Relaxed structures from a DFT study of Ge on Al's site at the threading mixed (a+c) dislocation in AlN (P63mc)

They can include metastable forms and reference structures, such as a clean host or a free molecule. Learned potentials proposed many of the starting structures, and made any amorphous part.

The defect in the dipole's cell (Al335GeN336, charge -1), relaxed in r2SCAN:
672
Lattice="18.421 -18.8895 1.8583 18.7425 18.8895 -2.6399 0 0 9.9566" pbc="T T T"
N 13.523 11.849 -1.657
N 22.904 11.655 -1.536
Al 27.493 7.221 -1.405
N 19.844 11.699 -1.409
N 16.714 11.76 -1.441
Al 25.944 9.847 -1.264
N 21.58 14.375 -1.264
N 15.338 14.538 -1.311
N 18.505 14.42 -1.22
Al 26.069 4.565 -1.056
Al 24.439 7.2 -1.082
Al 13.489 9.987 -1.134
Al 15.108 7.225 -0.991
Al 22.883 9.868 -0.994
Al 24.472 12.518 -1.01
N 20.412 17.101 -0.955
Al 23.034 4.515 -0.859
Al 18.26 7.22 -0.881
Al 21.37 7.2 -0.912
Al 16.658 9.933 -0.925
Al 19.794 9.895 -0.881
Al 15.143 12.683 -0.896
N 17.34 17.166 -0.935
Al 27.864 1.988 -0.806
Al 16.831 4.525 -0.8
Al 19.956 4.519 -0.779
Al 18.317 12.603 -0.768
Al 21.42 12.568 -0.808
Al 31.373 1.226 -0.681
Al 24.831 1.84 -0.714
Al 29.557 -0.576 -0.55
Al 34.478 0.977 -0.633
Al 18.672 1.823 -0.591
Al 21.759 1.813 -0.628
Al 17.021 15.346 -0.559
Al 20.101 15.286 -0.554
Al 26.59 -0.795 -0.414
N 31.859 4.651 -0.28
Al 18.934 18.016 -0.248
Al 28.386 -3.404 -0.127
Al 9.441 0.462 -0.068
Al 33.409 3.696 -0.084
N 7.101 4.425 -0.009
Al 6.557 0.783 0.063
Al 3.5 0.87 0.075
Al 13.174 -3.68 0.238
N 8.841 7.121 0.308
Al 5.436 3.544 0.395
N 29.006 4.606 0.354
N 10.379 4.288 0.488
N 27.449 7.237 0.474
N 10.415 9.965 0.468
Al 30.299 -6.014 0.555
N 8.724 -4.671 0.642
Al 8.626 3.449 0.609
N 25.906 9.875 0.62
Al 11.768 -6.378 0.716
Al 7.201 6.223 0.704
N 11.967 7.145 0.663
N 7.179 -7.282 0.8
Al 30.561 3.79 0.789
N 26.06 4.553 0.825
N 24.42 7.207 0.805
N 13.531 9.977 0.783
N 32.713 -1.534 0.939
Al 29.025 6.372 0.896
N 15.126 7.21 0.921
N 22.86 9.886 0.898
N 24.424 12.558 0.878
Al 10.259 -9.03 0.985
Al 10.278 -3.881 1.011
N 13.674 4.428 0.968
N 23.031 4.519 1.033
Al 10.367 6.149 1.049
N 18.27 7.213 1.023
N 21.365 7.204 0.983
Al 27.479 8.992 1.046
N 16.676 9.929 0.982
N 19.789 9.905 1.018
N 15.203 12.694 1.018
N 27.923 1.919 1.084
N 16.848 4.505 1.108
N 19.967 4.509 1.121
N 18.315 12.623 1.135
N 21.391 12.596 1.089
Al 8.75 -6.421 1.212
N 5.834 -4.579 1.178
N 31.368 1.411 1.22
N 24.82 1.867 1.182
Al 11.94 9.01 1.206
Al 32.443 -3.294 1.324
N 29.644 -0.699 1.339
N 34.495 1.057 1.278
N 12.495 1.625 1.331
N 15.595 1.773 1.311
N 18.684 1.806 1.311
N 21.765 1.804 1.271
Al 25.99 6.334 1.305
N 20.07 15.324 1.346
N 17.029 15.371 1.344
N 26.441 -0.715 1.373
Al 27.626 3.711 1.378
Al 13.554 6.278 1.425
Al 24.417 8.977 1.375
Al 13.546 11.812 1.386
N 7.801 -1.969 1.505
N 20.479 -0.908 1.507
N 23.521 -0.91 1.468
Al 12.157 3.455 1.543
Al 22.928 6.306 1.539
Al 15.079 9.039 1.475
N 28.014 -3.303 1.608
N 4.74 -1.836 1.617
N 11.314 -1.326 1.635
N 14.338 -0.988 1.635
N 17.413 -0.913 1.559
Al 34.324 -0.767 1.646
Al 24.602 3.643 1.62
Al 16.713 6.324 1.601
Al 19.84 6.311 1.633
Al 18.23 9.013 1.595
Al 21.34 8.987 1.561
Al 22.925 11.646 1.552
Al 16.721 11.721 1.625
N 18.898 18.058 1.649
N 22.325 -14.388 1.719
N 19.207 -14.344 1.737
Al 7.395 -3.751 1.738
N 19.201 -3.615 1.739
N 22.257 -3.629 1.699
N 25.289 -3.621 1.729
Al 15.316 3.594 1.717
Al 21.545 3.608 1.734
Al 19.85 11.681 1.67
Al 31.395 -0.48 1.756
N 9.413 0.493 1.794
Al 26.409 0.989 1.828
Al 18.445 3.617 1.768
N 33.392 3.792 1.788
Al 15.454 14.443 1.813
Al 21.578 14.352 1.822
N 16.152 -14.277 1.898
N 20.928 -11.693 1.876
N 24.078 -11.736 1.932
N 22.535 -9.032 1.928
N 20.912 -6.327 1.863
N 24.024 -6.341 1.89
N 16.153 -3.631 1.86
Al 23.359 0.905 1.888
Al 29.471 1.19 1.876
Al 18.52 14.389 1.865
Al 18.84 -17.979 1.963
N 17.832 -11.651 1.98
N 19.419 -9 1.958
N 25.686 -9.03 2.047
N 17.826 -6.312 1.957
Al 4.412 -3.646 1.995
N 6.565 0.821 1.952
Al 14.121 0.843 2.01
N 3.52 0.899 1.974
Al 17.186 0.903 1.983
Al 20.268 0.905 1.953
Al 33.02 2.019 2.045
N 16.336 -8.985 2.135
N 27.178 -6.252 2.065
N 13.145 -3.756 2.105
Al 22.059 -1.808 2.149
Al 25.181 -1.763 2.095
Al 17.339 17.127 2.149
Al 20.397 17.074 2.125
Al 20.734 -15.296 2.224
N 14.771 -6.343 2.187
Al 18.99 -1.802 2.194
Al 11.173 0.532 2.18
Al 17.662 -15.263 2.307
N 14.766 -11.618 2.26
Al 15.932 -1.821 2.279
Al 9.487 -1.477 2.337
Al 6.353 -1.015 2.288
N 5.458 3.577 2.303
Al 22.474 -12.615 2.429
Al 17.716 -4.508 2.447
Al 20.764 -4.514 2.36
Al 23.829 -4.511 2.364
Ge 29.218 -2.325 2.401
Al 12.892 -1.966 2.398
Al 3.26 -0.922 2.351
Al 19.371 -12.585 2.458
Al 20.974 -9.908 2.511
N 13.266 -8.979 2.456
Al 19.388 -7.206 2.519
Al 22.482 -7.223 2.48
N 30.461 -6.017 2.521
Al 26.924 -4.394 2.465
N 8.639 3.447 2.498
Al 17.894 -9.884 2.623
Al 24.1 -9.927 2.551
Al 25.624 -7.193 2.572
N 11.716 -6.346 2.594
N 30.45 3.743 2.566
N 7.228 6.236 2.614
Al 16.316 -12.543 2.653
N 11.728 -11.609 2.679
Al 27.252 -9.914 2.749
Al 16.336 -7.207 2.694
Al 14.709 -4.553 2.654
Al 8.195 1.605 2.655
Al 5.117 1.748 2.666
Al 2.035 1.804 2.673
N 10.15 -3.662 2.78
Al 31.977 4.636 2.838
N 28.961 6.367 2.775
Al 14.837 -9.864 2.888
N 10.21 -9.002 2.865
Al 28.81 -7.037 2.853
N 27.428 8.978 2.93
Al 13.295 -7.216 3.017
N 10.422 6.142 2.971
Al 13.291 -12.507 3.051
N 8.695 -6.365 3.09
Al 11.706 -4.559 3.111
Al 7.104 4.387 3.053
N 11.982 8.981 3.124
N 32.473 -3.371 3.165
N 27.534 3.664 3.244
N 25.935 6.309 3.193
Al 11.79 -9.867 3.276
Al 30.78 -4.22 3.282
N 13.585 6.258 3.337
N 24.378 8.964 3.264
N 13.588 11.789 3.303
N 12.141 3.462 3.437
Al 29.091 4.619 3.448
N 22.891 6.282 3.434
Al 8.81 7.108 3.366
N 15.105 9.027 3.387
N 22.906 11.655 3.442
Al 10.267 -7.257 3.458
N 34.298 -0.739 3.534
N 24.552 3.595 3.516
N 16.711 6.308 3.508
N 19.817 6.297 3.533
N 18.23 9.014 3.498
N 21.321 8.983 3.456
Al 10.385 9.939 3.52
N 16.735 11.741 3.535
N 7.296 -3.664 3.604
N 31.367 -0.509 3.63
N 15.295 3.571 3.625
N 21.499 3.581 3.634
Al 10.424 4.316 3.572
Al 27.49 7.229 3.574
N 19.85 11.697 3.569
N 26.429 0.949 3.746
N 18.412 3.593 3.672
Al 11.951 7.149 3.723
Al 25.943 9.849 3.714
N 21.581 14.376 3.716
N 15.388 14.49 3.705
Al 8.846 -4.63 3.76
N 23.318 0.875 3.795
N 29.513 1.259 3.756
N 18.51 14.419 3.768
N 18.859 -17.943 3.865
Al 7.23 -7.267 3.897
N 4.35 -3.599 3.886
N 14.095 0.807 3.905
N 17.151 0.87 3.883
N 20.228 0.874 3.855
N 33.036 2.058 3.924
Al 26.073 4.567 3.922
Al 24.439 7.201 3.896
Al 13.512 9.952 3.851
N 25.161 -1.825 4.015
Al 32.72 -1.611 4.042
Al 13.654 4.468 4.029
Al 15.115 7.214 3.989
Al 22.883 9.868 3.985
Al 24.472 12.519 3.969
N 20.409 17.099 4.026
N 20.752 -15.269 4.126
N 18.958 -1.835 4.093
N 22.044 -1.839 4.052
N 28.39 -1.808 4.101
N 11.155 0.561 4.055
Al 23.037 4.515 4.122
Al 18.264 7.215 4.098
Al 21.372 7.199 4.067
Al 16.668 9.921 4.057
Al 19.797 9.894 4.098
Al 15.171 12.647 4.099
N 17.332 17.153 4.05
N 17.673 -15.223 4.202
N 15.893 -1.86 4.175
N 9.43 -1.372 4.238
N 6.298 -0.96 4.191
Al 27.887 2.01 4.177
Al 16.834 4.522 4.18
Al 19.959 4.517 4.2
Al 18.322 12.599 4.212
Al 21.422 12.568 4.172
N 22.486 -12.594 4.331
Al 5.853 -4.602 4.276
N 17.679 -4.535 4.34
N 20.754 -4.536 4.259
N 23.88 -4.534 4.272
N 12.874 -2.02 4.277
N 3.211 -0.875 4.25
Al 31.392 1.271 4.289
Al 21.768 1.812 4.346
Al 24.843 1.836 4.265
N 19.373 -12.563 4.354
N 20.969 -9.899 4.41
N 19.365 -7.213 4.415
N 22.478 -7.227 4.384
N 27.124 -4.452 4.407
Al 26.697 -0.858 4.418
Al 34.502 0.998 4.356
Al 12.5 1.689 4.401
Al 15.585 1.801 4.386
Al 18.676 1.821 4.387
Al 16.997 15.332 4.433
Al 20.097 15.285 4.429
N 16.305 -12.513 4.539
N 17.874 -9.875 4.514
N 24.11 -9.924 4.459
N 25.643 -7.21 4.486
N 14.647 -4.587 4.538
Al 23.593 -0.892 4.531
Al 29.613 -0.507 4.465
N 8.145 1.667 4.546
Al 17.372 -17.029 4.591
N 16.294 -7.217 4.582
Al 7.75 -2.043 4.605
Al 17.413 -0.89 4.638
Al 20.496 -0.891 4.586
N 1.996 1.846 4.572
N 5.078 1.794 4.565
N 27.279 -9.938 4.665
Al 4.714 -1.868 4.696
Al 11.288 -1.206 4.731
Al 14.332 -0.946 4.711
N 31.9 4.693 4.706
Al 18.922 18.012 4.73
Al 19.248 -14.371 4.82
Al 22.348 -14.413 4.793
N 14.803 -9.858 4.772
N 28.86 -7.109 4.77
Al 19.213 -3.594 4.82
Al 22.3 -3.601 4.779
Al 25.433 -3.569 4.802
N 13.262 -12.484 4.929
N 13.238 -7.239 4.9
Al 20.919 -6.306 4.941
Al 16.163 -3.604 4.946
Al 9.443 0.462 4.909
Al 33.422 3.707 4.906
Al 16.215 -14.31 4.99
Al 20.946 -11.699 4.955
Al 24.075 -11.742 5.001
Al 19.436 -8.991 5.04
Al 22.537 -9.017 5.004
Al 17.841 -6.294 5.041
Al 24.032 -6.308 4.964
N 11.62 -4.637 4.978
Al 6.559 0.783 5.041
N 7.1 4.423 4.969
Al 17.872 -11.66 5.067
Al 25.669 -9.018 5.116
Al 27.185 -6.25 5.121
N 30.56 -4.283 5.132
Al 28.692 -3.518 5.096
Al 3.506 0.871 5.054
N 11.743 -9.879 5.157
Al 16.37 -8.976 5.224
Al 13.175 -3.68 5.216
N 10.208 -7.283 5.338
Al 14.796 -6.321 5.281
N 28.986 4.644 5.31
N 8.837 7.11 5.283
Al 14.83 -11.623 5.351
Al 5.437 3.544 5.374
N 10.405 9.924 5.437
N 10.379 4.285 5.465
N 27.444 7.247 5.455
Al 13.312 -8.988 5.55
Al 30.403 -6.155 5.57
N 8.724 -4.67 5.621
Al 8.625 3.446 5.586
N 11.967 7.134 5.641
N 25.903 9.879 5.599
Al 11.769 -6.377 5.694
Al 30.559 3.884 5.712
Al 7.198 6.219 5.682
Al 11.789 -11.628 5.777
N 7.179 -7.28 5.778
N 26.06 4.553 5.804
N 24.418 7.208 5.783
N 13.527 9.958 5.77
N 32.668 -1.59 5.928
N 13.675 4.425 5.947
Al 29.021 6.394 5.877
N 15.128 7.205 5.902
N 22.858 9.887 5.877
N 24.421 12.56 5.857
Al 10.258 -9.027 5.962
Al 10.278 -3.88 5.989
N 23.042 4.508 6.013
Al 10.365 6.143 6.028
N 18.271 7.213 6.002
N 21.367 7.202 5.962
Al 27.476 9 6.026
N 16.672 9.93 5.964
N 19.787 9.906 5.997
N 15.165 12.668 6.004
Al 32.263 -3.434 6.113
N 27.951 1.95 6.064
N 16.851 4.504 6.088
N 19.971 4.508 6.1
N 18.3 12.621 6.113
N 21.385 12.597 6.068
Al 8.75 -6.42 6.19
N 5.835 -4.578 6.157
N 31.421 1.386 6.194
N 21.78 1.802 6.248
N 24.859 1.822 6.159
Al 11.935 8.994 6.188
N 26.665 -0.859 6.346
N 29.569 -0.534 6.322
N 34.504 1.033 6.261
N 12.496 1.624 6.309
N 15.598 1.772 6.29
N 18.692 1.806 6.289
Al 25.986 6.335 6.285
N 20.038 15.322 6.328
N 16.934 15.357 6.331
N 23.59 -0.904 6.432
Al 27.63 3.733 6.363
Al 13.555 6.274 6.404
Al 24.415 8.978 6.354
Al 13.507 11.801 6.383
N 17.343 -16.989 6.488
N 7.801 -1.969 6.484
N 17.424 -0.913 6.537
N 20.506 -0.905 6.484
Al 12.157 3.454 6.522
Al 22.931 6.3 6.517
Al 15.077 9.037 6.457
Al 21.339 8.987 6.539
Al 22.92 11.648 6.531
N 4.739 -1.836 6.597
N 11.316 -1.325 6.614
N 14.342 -0.988 6.613
Al 34.282 -0.802 6.618
Al 24.616 3.622 6.595
Al 16.714 6.323 6.581
Al 19.841 6.311 6.611
Al 18.227 9.016 6.573
Al 16.701 11.731 6.607
Al 19.84 11.686 6.648
N 18.872 18.051 6.626
N 22.327 -14.387 6.697
N 19.213 -14.339 6.716
Al 7.394 -3.751 6.718
N 19.221 -3.612 6.717
N 22.31 -3.619 6.676
N 25.431 -3.607 6.69
Al 31.327 -0.52 6.738
Al 15.318 3.593 6.696
Al 18.448 3.617 6.746
Al 21.549 3.606 6.713
Al 15.264 14.464 6.711
N 20.923 -6.32 6.84
N 16.161 -3.63 6.838
N 9.414 0.493 6.772
Al 26.467 0.967 6.773
N 33.397 3.773 6.778
Al 18.465 14.392 6.834
Al 21.559 14.354 6.799
Al 18.852 -17.974 6.943
N 16.161 -14.27 6.876
N 20.931 -11.689 6.854
N 24.078 -11.736 6.91
N 19.424 -8.994 6.936
N 22.54 -9.025 6.906
N 17.832 -6.307 6.935
N 24.047 -6.331 6.866
N 6.565 0.821 6.931
Al 20.277 0.906 6.931
Al 23.369 0.908 6.873
Al 29.57 1.361 6.886
N 17.837 -11.646 6.958
N 25.686 -9.033 7.025
N 27.203 -6.294 7.021
Al 4.411 -3.645 6.975
N 28.622 -3.503 6.964
Al 14.123 0.843 6.988
N 3.521 0.898 6.953
Al 17.191 0.903 6.961
Al 33.029 1.996 7.02
N 16.341 -8.979 7.113
N 13.148 -3.755 7.082
Al 22.093 -1.799 7.123
Al 25.188 -1.768 7.088
Al 28.253 -1.627 7.093
Al 17.298 17.121 7.115
Al 20.378 17.074 7.099
Al 20.738 -15.295 7.203
N 14.776 -11.604 7.236
N 14.774 -6.34 7.165
Al 19.007 -1.799 7.171
Al 11.173 0.531 7.159
Al 17.67 -15.256 7.287
Al 20.793 -4.505 7.335
Al 23.899 -4.496 7.334
Al 15.938 -1.82 7.257
Al 9.487 -1.476 7.315
Al 6.353 -1.014 7.267
Al 3.257 -0.923 7.33
N 5.458 3.576 7.282
Al 19.374 -12.581 7.437
Al 22.474 -12.614 7.407
N 13.269 -8.974 7.435
Al 17.728 -4.504 7.424
Al 27.033 -4.441 7.431
Al 12.895 -1.965 7.376
Al 20.978 -9.903 7.489
Al 24.099 -9.927 7.53
Al 19.396 -7.199 7.497
Al 22.493 -7.211 7.459
N 30.405 -6.17 7.461
N 8.638 3.447 7.476
N 30.423 3.697 7.48
Al 16.32 -12.537 7.63
Al 17.898 -9.88 7.601
Al 25.632 -7.196 7.558
N 11.717 -6.344 7.572
Al 14.713 -4.55 7.632
Al 8.195 1.604 7.633
Al 5.117 1.747 7.644
N 7.226 6.233 7.592
N 11.732 -11.599 7.658
Al 27.244 -9.932 7.728
Al 16.34 -7.202 7.672
Al 2.034 1.802 7.652
N 10.208 -8.998 7.843
Al 28.785 -7.111 7.848
N 10.149 -3.661 7.758
Al 31.958 4.596 7.808
N 28.965 6.347 7.759
Al 14.842 -9.855 7.867
N 27.429 8.973 7.91
Al 13.304 -12.478 8.037
Al 13.297 -7.211 7.995
Al 30.358 -4.305 8.008
N 32.172 -3.451 7.997
Al 7.104 4.386 8.032
N 10.421 6.142 7.95
N 8.694 -6.363 8.069
Al 11.707 -4.557 8.089
N 11.97 8.988 8.105
N 27.534 3.664 8.231
N 25.933 6.307 8.171
N 24.377 8.964 8.242
Al 11.79 -9.859 8.253
N 13.581 6.262 8.315
Al 8.808 7.108 8.346
Al 10.267 -7.253 8.437
N 12.14 3.462 8.415
Al 29.105 4.593 8.446
N 22.889 6.283 8.411
N 15.09 9.046 8.368
N 21.319 8.984 8.434
N 34.236 -0.776 8.505
N 24.546 3.595 8.485
N 16.706 6.314 8.486
N 19.814 6.299 8.512
N 18.223 9.021 8.477
Al 10.37 9.946 8.507
N 7.291 -3.664 8.583
N 31.306 -0.554 8.608
N 15.294 3.573 8.603
N 21.495 3.581 8.612
Al 10.424 4.317 8.551
Al 8.844 -4.628 8.739
N 26.398 0.952 8.667
N 18.409 3.595 8.65
Al 11.948 7.155 8.701
N 18.862 -17.947 8.844
N 20.221 0.875 8.831
N 23.304 0.874 8.774
N 29.52 1.277 8.779
Al 7.227 -7.264 8.876
N 4.339 -3.598 8.866
N 14.093 0.807 8.883
N 17.148 0.87 8.86
N 33.011 2.032 8.903
N 22.025 -1.837 9.02
N 25.108 -1.822 8.974
Al 32.634 -1.689 8.968
N 28.178 -1.645 8.953
N 11.153 0.561 9.034
Al 13.653 4.47 9.007
N 20.752 -15.271 9.105
N 18.95 -1.835 9.068
N 17.673 -15.229 9.182
N 20.738 -4.537 9.231
N 23.833 -4.536 9.231
N 15.889 -1.86 9.152
N 9.428 -1.371 9.215
N 6.293 -0.96 9.169
N 3.2 -0.877 9.229
N 19.371 -12.565 9.333
N 22.484 -12.596 9.31
Al 5.846 -4.6 9.255
N 17.672 -4.537 9.316
N 26.931 -4.497 9.291
N 12.872 -2.021 9.255
N 20.967 -9.901 9.388
N 24.105 -9.929 9.437
N 19.361 -7.215 9.392
N 22.469 -7.23 9.36
Al 12.499 1.69 9.38
Al 15.583 1.802 9.364
N 16.302 -12.518 9.517
N 17.872 -9.877 9.493
N 25.623 -7.22 9.469
N 14.645 -4.589 9.516
Al 23.565 -0.892 9.534
N 8.143 1.667 9.524
N 5.074 1.794 9.543
Al 17.371 -17.039 9.569
N 27.271 -9.946 9.646
N 16.291 -7.22 9.56
Al 7.747 -2.042 9.583
Al 17.408 -0.89 9.615
Al 20.484 -0.89 9.564
N 1.988 1.843 9.551
Al 4.707 -1.867 9.674
Al 11.286 -1.206 9.709
Al 14.33 -0.946 9.689
Al 19.247 -14.374 9.798
Al 22.347 -14.415 9.771
N 14.799 -9.867 9.753
N 28.8 -7.127 9.767
N 30.087 -4.292 9.82
Al 19.204 -3.594 9.797
Al 22.276 -3.6 9.753
Al 25.361 -3.569 9.79
N 13.255 -12.508 9.914
Al 20.944 -11.701 9.933
N 13.236 -7.242 9.878
Al 20.913 -6.305 9.918
Al 24.018 -6.304 9.939
Al 16.159 -3.605 9.924
Al 16.214 -14.315 9.97
Al 17.869 -11.663 10.044
Al 24.073 -11.744 9.98
Al 19.434 -8.992 10.017
Al 22.534 -9.019 9.981
Al 17.837 -6.296 10.019
N 11.619 -4.638 9.956
N 11.742 -9.886 10.135
Al 25.664 -9.02 10.093
Al 27.147 -6.221 10.105
Al 16.366 -8.981 10.203
Al 14.825 -11.636 10.334
N 10.208 -7.286 10.316
Al 14.794 -6.323 10.26
Al 13.31 -8.992 10.53
Al 11.788 -11.636 10.758
N 17.325 -17.001 11.466
